DFT results

Crystal, System, Theory, Remark, Result
rutile TiO2 with 1 Sb for Ti and 1 N for O in 16 formula units, "lowest arrangement found, stress-free, space group Cm", PBEsol, not checked against measurements, "lowest Γ-point optical phonon frequency (48-atom cell, no LO-TO splitting) 58 cm-1; maximum zone-center optical frequency ω_max for the 48-atom cell excluding LO-TO splitting 862 cm-1"
8-formula-unit SrHfO3 perovskite supercell with 6 Sn substituted for Hf, single quasirandom supercell with P-1 symmetry at zero stress, PBEsol, not checked against measurements, "lowest Γ-point optical phonon frequency (40-atom cell, no LO-TO splitting) 71 cm-1; maximum zone-center optical frequency ω_max for the 40-atom cell excluding LO-TO splitting 790 cm-1"
rock-salt MgO with 4 Ba for Mg in 16 formula units, "one quasi-random cell, stress-free, space group P1", PBEsol, not checked against measurements; the rock-salt cell is probably only metastable; the rock-salt cell is partly reconstructed, "lowest Γ-point optical phonon frequency (32-atom cell, no LO-TO splitting) 48 cm-1"
16-formula-unit rock-salt MgO cell with 1 Hf on the Mg sublattice and 1 empty Mg site, "lowest-energy configuration in the search, zero-stress geometry, symmetry I4/mmm", PBEsol, not checked against measurements, "lowest Γ-point optical phonon frequency (31-atom cell, no LO-TO splitting) 148 cm-1; maximum zone-center optical frequency ω_max for the 31-atom cell excluding LO-TO splitting 695 cm-1"